Crystal & Symmetry & Theory & Remark & Result \\
\hline
Sn$_{4}$Pt$_{2}$Mn & R$\bar{3}$m, rhombohedral & PBEsol & - & C$_{13}$ 73.01 GPa; C$_{33}$ 183.1 GPa; C$_{44}$ 45.19 GPa; maximum atom-resolved spin moment 3.437 Bohr magnetons; ν$_{H}$ 0.326; aggregate compressional wave velocity V$_{P}$ 3.855 km/s \\
GaPdSc & P$\bar{6}$m2, hexagonal & PBEsol & - & C$_{13}$ 69.30 GPa; C$_{33}$ 119.6 GPa; C$_{44}$ 37.68 GPa; ν$_{H}$ 0.334; aggregate compressional wave velocity V$_{P}$ 4.827 km/s; S-wave velocity of the polycrystalline material 2.412 km/s \\
Ni$_{3}$Fe$_{2}$Mn & P4/mmm, tetragonal & PBEsol & - & C$_{13}$ 163.8 GPa; C$_{33}$ 356.6 GPa; C$_{44}$ 155.0 GPa; maximum atom-resolved spin moment 2.515 Bohr magnetons; ν$_{H}$ 0.276 \\
Hg$_{3}$Eu & P6$_{3}$/mmc, hexagonal & r²SCAN & not the ground state & C$_{13}$ 33.31 GPa; C$_{33}$ 71.98 GPa; C$_{44}$ 12.76 GPa; maximum atom-resolved spin moment 6.946 Bohr magnetons; ν$_{H}$ 0.387; aggregate compressional wave velocity V$_{P}$ 2.163 km/s \\
LaBaS$_{2}$F & P4/nmm, tetragonal & PBEsol & - & C$_{13}$ 37.15 GPa; C$_{33}$ 74.19 GPa; C$_{44}$ 0.80 GPa; ν$_{H}$ 0.413 \\
Cu$_{5}$Ni$_{2}$Co & R3m, rhombohedral & PBEsol & - & C$_{13}$ 112.7 GPa; C$_{33}$ 336.3 GPa; C$_{44}$ 62.60 GPa; maximum atom-resolved spin moment 1.633 Bohr magnetons; ν$_{H}$ 0.325; aggregate compressional wave velocity V$_{P}$ 5.582 km/s \\
CrY$_{2}$MgB & P4/mmm, tetragonal & HSE06 & - & C$_{13}$ 26.02 GPa; C$_{33}$ 135.7 GPa; C$_{44}$ 31.06 GPa; maximum atom-resolved spin moment 3.215 Bohr magnetons; ν$_{H}$ 0.262; aggregate compressional wave velocity V$_{P}$ 5.366 km/s \\
CsNaPo & P4/nmm & LDA & - & C$_{13}$ 14.08 GPa; C$_{33}$ 25.22 GPa; C$_{44}$ 5.28 GPa; ν$_{H}$ 0.315; aggregate compressional wave velocity V$_{P}$ 2.328 km/s; S-wave velocity of the polycrystalline material 1.211 km/s \\
Ba$_{3}$Sb$_{2}$P & P$\bar{6}$2m, hexagonal & PBEsol & - & C$_{13}$ 23.26 GPa; C$_{33}$ 54.79 GPa; C$_{44}$ 20.99 GPa; ν$_{H}$ 0.298 \\
Al$_{2}$InNP$_{2}$ & I$\bar{4}$m2, tetragonal & PBEsol & - & C$_{13}$ 77.14 GPa; C$_{33}$ 105.6 GPa; C$_{44}$ 50.71 GPa; ν$_{H}$ 0.305; Vickers hardness predicted by an empirical model 6.623 GPa; aggregate compressional wave velocity V$_{P}$ 6.376 km/s \\
AlMn$_{2}$O$_{6}$ & P$\bar{3}$1m, trigonal & PBEsol & - & C$_{13}$ 142.8 GPa; C$_{33}$ 315.6 GPa; C$_{44}$ 129.6 GPa; maximum atom-resolved spin moment 2.174 Bohr magnetons; ν$_{H}$ 0.267; aggregate compressional wave velocity V$_{P}$ 8.909 km/s \\
Cs$_{2}$SCl$_{4}$Br$_{2}$ & I4/mmm, tetragonal & PBEsol & - & C$_{13}$ 8.25 GPa; C$_{33}$ 16.11 GPa; C$_{44}$ 7.69 GPa; ν$_{H}$ 0.261; aggregate compressional wave velocity V$_{P}$ 2.386 km/s; S-wave velocity of the polycrystalline material 1.357 km/s \\
NiSrH$_{6}$ & R$\bar{3}$m, rhombohedral & PBEsol & - & C$_{13}$ 25.60 GPa; C$_{33}$ 63.66 GPa; C$_{44}$ 24.63 GPa; ν$_{H}$ 0.240; aggregate compressional wave velocity V$_{P}$ 4.619 km/s; S-wave velocity of the polycrystalline material 2.702 km/s \\
Ni$_{3}$Pt$_{5}$Fe$_{2}$ & P4/mmm, tetragonal & PBEsol & - & C$_{13}$ 182.8 GPa; C$_{33}$ 321.0 GPa; C$_{44}$ 126.8 GPa; maximum atom-resolved spin moment 2.909 Bohr magnetons; ν$_{H}$ 0.310; aggregate compressional wave velocity V$_{P}$ 4.846 km/s \\
Hg$_{2}$SiTe$_{4}$ & I$\bar{4}$2m, tetragonal & PBEsol & - & C$_{13}$ 22.20 GPa; C$_{33}$ 33.33 GPa; C$_{44}$ 19.69 GPa; ν$_{H}$ 0.289; aggregate compressional wave velocity V$_{P}$ 2.517 km/s; S-wave velocity of the polycrystalline material 1.372 km/s \\
Co$_{2}$ZrP$_{2}$ & I4/mmm, tetragonal & PBEsol & - & C$_{13}$ 156.7 GPa; C$_{33}$ 358.2 GPa; C$_{44}$ 106.0 GPa; maximum atom-resolved spin moment 0.494 Bohr magnetons; ν$_{H}$ 0.279; aggregate compressional wave velocity V$_{P}$ 7.093 km/s \\
La$_{2}$Sr & P$\bar{3}$m1, trigonal & PBEsol & - & C$_{13}$ 6.96 GPa; C$_{33}$ 44.47 GPa; C$_{44}$ 8.33 GPa; ν$_{H}$ 0.280; aggregate compressional wave velocity V$_{P}$ 2.612 km/s; S-wave velocity of the polycrystalline material 1.443 km/s \\
SnAu$_{2}$Ba & R$\bar{3}$m, rhombohedral & PBEsol & - & C$_{13}$ 36.98 GPa; C$_{33}$ 62.23 GPa; C$_{44}$ 17.68 GPa; ν$_{H}$ 0.338; aggregate compressional wave velocity V$_{P}$ 2.764 km/s; S-wave velocity of the polycrystalline material 1.367 km/s \\
Pd$_{2}$BaGe & R$\bar{3}$m, rhombohedral & PBEsol & - & C$_{13}$ 37.49 GPa; C$_{33}$ 94.02 GPa; C$_{44}$ 12.95 GPa; ν$_{H}$ 0.350; aggregate compressional wave velocity V$_{P}$ 3.564 km/s; S-wave velocity of the polycrystalline material 1.714 km/s \\
Al$_{2}$GeS & I$\bar{4}$2d, tetragonal & PBEsol & - & C$_{13}$ 50.44 GPa; C$_{33}$ 99.81 GPa; C$_{44}$ 42.05 GPa; ν$_{H}$ 0.290; aggregate compressional wave velocity V$_{P}$ 6.029 km/s; S-wave velocity of the polycrystalline material 3.277 km/s \\
Ti3In2 & R-3m & PBEsol & - & C$_{13}$ 56.64 GPa; C$_{33}$ 186.6 GPa; C$_{44}$ 60.61 GPa; maximum atom-resolved spin moment 0.633 Bohr magnetons; ν$_{H}$ 0.345; aggregate compressional wave velocity V$_{P}$ 4.851 km/s \\
Sn2Ge3Te5 & R3m & LDA & - & C$_{13}$ 27.56 GPa; C$_{33}$ 54.40 GPa; C$_{44}$ 39.10 GPa; ν$_{H}$ 0.217 \\
SnRaLi$_{2}$Se$_{4}$ & I$\bar{4}$2m, tetragonal & PBEsol & - & C$_{13}$ 22.82 GPa; C$_{33}$ 42.30 GPa; C$_{44}$ 15.28 GPa; ν$_{H}$ 0.294; aggregate compressional wave velocity V$_{P}$ 3.287 km/s; S-wave velocity of the polycrystalline material 1.776 km/s \\
Ti3CrRu4 & P4/mmm & PBEsol & - & C$_{13}$ 155.0 GPa; C$_{33}$ 405.1 GPa; C$_{44}$ 97.72 GPa; maximum atom-resolved spin moment 1.839 Bohr magnetons; ν$_{H}$ 0.306; aggregate compressional wave velocity V$_{P}$ 6.460 km/s \\